DFT results

| compound | symmetry | system | method | ΔEf [eV] |
|---|---|---|---|---|
| CaAuBi | F-43m | V_Au^× defect, Au-rich | r2SCAN+rVV10 | 0.4 |
| beta-Li3PO4 | Pmn21 | V_P^× defect, P-rich | DFT (r2SCAN) | 14.1 |
| CaAg11Zn | C2/m | V_Ca^× defect, Ca-rich | DFT (r2SCAN) | 2.8 |
| A15 Mo3Ga | Pm-3n | V_Mo^× defect, Mo-rich | DFT (r2SCAN) | 3.0 |
| C8H8CdN6S2 | P21/c | V_N^× defect, 4e (0.12, 0.17, 0.44), N-rich environment | r2SCAN+rVV10 | 3.3 |
| AlRuO4 | P21/c | V_Al^× defect, Al-rich | DFT (r2SCAN) | 10.5 |
| La3CuO6 | P2/m | V_Cu^× defect, Cu-rich | DFT (r2SCAN) | 4.3 |
| La5Ni2Al3 | Cmcm | neutral Ni vacancy, Ni-rich | DFT (r2SCAN) | 1.3 |